Computed values

Crystal	Space group	Case	Method	Remark	Surface energy [J/m²]
orthorhombic Co₂RhSc₃Ge₃	Amm2	(010) facet, 5.5-Å-thick slab	hybrid DFT (HSE06)	doubtful: it includes the strain energy of another functional's geometry	1.52
rhombohedral AgAu₂PdCa₄	R3̄m	(112̄0) facet, 12.6-Å-thick slab	PET-OMat-S (machine-learned potential)	-	0.51
monoclinic Pd₈Si₂S	C2/m	(110) facet, 11.5-Å-thick slab	DFT (PBEsol)	-	1.62
monoclinic IrSbP	P2₁/c	(001) facet, 5.8-Å-thick slab	WC	doubtful: it includes the strain energy of another functional's geometry	1.45
monoclinic Al₄InP₂As₃	Cm	(010) facet, 6.0-Å-thick slab	DFT (LDA)	doubtful: it includes the strain energy of another functional's geometry	0.97
orthorhombic In₃AgAu₂YCa₂	Amm2	(010) facet, 20.3-Å-thick slab	r2SCAN+SOC	doubtful: it includes the strain energy of another functional's geometry	1.01
tetragonal AgBa₂O₄	I4/mmm	(100) facet, 10.3-Å-thick slab	MS-PBEl	doubtful: it includes the strain energy of another functional's geometry	0.70
rhombohedral SnPb₄S₅	R3̄m	(112̄0) facet, 4.2-Å-thick slab	DFT (PBEsol)	-	0.24
RhCo2Al4	R-3m	(11-20) surface, 10.2 Å film	PET-OMat-S (machine-learned potential)	-	1.76
orthorhombic Al₂ZnAu₂	Pmmn	(010) facet, 6.5-Å-thick slab	hybrid DFT (HSE06)	doubtful: it includes the strain energy of another functional's geometry	1.07
tetragonal Rh₂TaMg	I4/mmm	(100) facet, 4.2-Å-thick slab	DFT (PBEsol)	-	1.92
rhombohedral Sc₃S₂	R3̄m	(112̄0) facet, 3.6-Å-thick slab	DFT (PBEsol)	-	1.28
hexagonal Ti₄SbN₂S	P6̄m2	(112̄0) facet, 7.9-Å-thick slab	DFT (r2SCAN)	-	1.57
orthorhombic AgNO₃	P2₁2₁2	(001) facet, 10.2-Å-thick slab	DFT (LDA)	doubtful: it includes the strain energy of another functional's geometry	0.34
monoclinic Nb₂TiC₂	C2/c	(110) facet, 8.9-Å-thick slab	hybrid DFT (HSE06)	doubtful: it includes the strain energy of another functional's geometry	3.34
tetragonal Ga₂CuRu	P4/mmm	(110) facet, 4.4-Å-thick slab	DFT (r2SCAN)	-	1.32
tetragonal Ga₂Pd₂La	P4/nmm	(100) facet, 8.8-Å-thick slab	WC	doubtful: it includes the strain energy of another functional's geometry	1.27
trigonal Al₂NbHf₃C₂	P3m1	(112̄0) facet, 8.0-Å-thick slab	r2SCAN+SOC	doubtful: it includes the strain energy of another functional's geometry	2.45
rhombohedral Ca₅Sr₃	R3̄m	(112̄0) facet, 8.0-Å-thick slab	DFT (r2SCAN)	-	0.49
monoclinic Sn₄Pb₂S₃Se₃	P2/m	(110) facet, 3.6-Å-thick slab	PET-OMat-S (machine-learned potential)	-	0.34
trigonal Rb₃HCl₂	P3̄m1	(112̄0) facet, 9.0-Å-thick slab	DFT (PBEsol)	-	0.23
tetragonal SnHf₄Ge	P4/mcc	(101) facet, 4.2-Å-thick slab	DFT (LDA)	doubtful: it includes the strain energy of another functional's geometry	2.06
monoclinic SnLa₂BaO₆	P2₁/c	(001) facet, 8.7-Å-thick slab	DFT (r2SCAN)	-	1.20
monoclinic Ni₆PdFe₂	C2/m	(001) facet, 21.4-Å-thick slab	DFT (LDA)	doubtful: it includes the strain energy of another functional's geometry	3.44